Simulation summary

According to DFT (r2SCAN), Au3InNi [I4mm] (biaxially strained by +2% in the (100) plane) has an electronic DOS in a window of about ±0.2 eV centered on the Fermi energy of 0.507 states/eV per atom, an energy relative to the unstrained structure of 1.180 meV per atom and an average in-plane stress (tensile positive) of 0.508 GPa.
According to r2SCAN+D3(BJ)-ATM, C10H4Cl2N4Te4 [P21/c] has a volume per atom of 16.0 Å3/atom.
At the DFT (r2SCAN) level, Al3Fe5 [Im-3m] shows an electronic DOS in a window of about ±0.2 eV centered on the Fermi energy of 0.772 states/eV per atom, a spin polarization around the Fermi energy of -50.67 % and a maximum site-projected spin moment of 2.780 Bohr magnetons.
At the hybrid DFT (HSE06) level, GeSc2Se4 [P-1] shows a calculated VBM–CBM gap of 1.05 eV.
When Ni (Fm-3m) is measured, the saturation moment per atom is 0.6 μB (bulk). At the DFT (PBEsol) level, nickel [Pm-3n] shows a magnetic moment of 0.57 Bohr magnetons per atom.
According to LAK, YNaSn2S4 [P2/m] (remark: doubtful: it includes the strain energy of another functional's geometry) has an E_f of -1.20 eV/atom.
At the hybrid DFT (HSE06) level, CdHg2MgSe4 [I-42m] (under biaxial strain of +3% in the (110) plane, other dimensions fixed) shows an average nearest-neighbour interatomic distance of 2.665 angstrom, a shortest center-to-vertex distance in the Hg coordination polyhedron of 2.718 angstrom and a longest Hg bond length in the first coordination shell of 2.733 angstrom.
At the B3PW91 level, C2H8ClNOPb [P-1] shows a calculated VBM–CBM gap of 3.91 eV.
At the r2SCAN+D3(BJ) level, MgO3Sn2 [C2/m] (under biaxial strain of -3% in the (001) plane, other dimensions fixed) shows a conduction-band effective mass of 0.56 m0.
At the DFT (r2SCAN) level, calcium metastannate [R-3] (sheared by +0.75% between the [1-100] and [11-20] axes) shows an average nearest-neighbour interatomic distance of 2.106 angstrom, a shortest center-to-vertex distance in the O coordination polyhedron of 2.058 angstrom and a longest O bond length in the first coordination shell of 2.465 angstrom.
According to HSE03, Ge5NbSiTi2 [C2] has a volume per atom of 15.5 Å3/atom.
At the DFT (PBEsol) level, Ag3Rh2Sc3 [P-62m] shows a volume per atom of 17.7 Å3/atom.